{"formula": "Zr₂AuIn", "sg": "P4/mmm", "xc": "DFT-r2SCAN", "number of electrons in occupied 5p states per In atom": 2.3, "occupied In 5p band center relative to the Fermi level [eV]": -2.79}
{"formula": "Sr₂Pd₂ZnGa", "sg": "Ibam", "xc": "DFT-r2SCAN", "number of electrons in occupied 4d states per Pd atom": 9.5, "occupied Pd 4d band center relative to the Fermi level [eV]": -3.10, "number of electrons in occupied 3d states per Zn atom": 10, "occupied Zn 3d band center relative to the Fermi level [eV]": -7.36, "number of electrons in occupied 4s states per Ga atom": 1.5, "occupied Ga 4s band center relative to the Fermi level [eV]": -6.14}
{"formula": "Zr₆PtSb₂", "sg": "P6̄2m", "xc": "DFT-r2SCAN", "number of electrons in occupied 4d states per Zr atom": 3.1, "occupied Zr 4d band center relative to the Fermi level [eV]": -1.79, "number of electrons in occupied 5d states per Pt atom": 8.7, "occupied Pt 5d band center relative to the Fermi level [eV]": -4.35, "number of electrons in occupied 5s states per Sb atom": 1.5, "occupied Sb 5s band center relative to the Fermi level [eV]": -10.23}
{"formula": "RbNiCoCl₆", "sg": "P312", "xc": "r2SCAN+U+rVV10", "number of electrons in occupied 3p states per Cl atom": 5.5, "band center ε_3p − E_VBM of occupied Cl states [eV]": -1.96}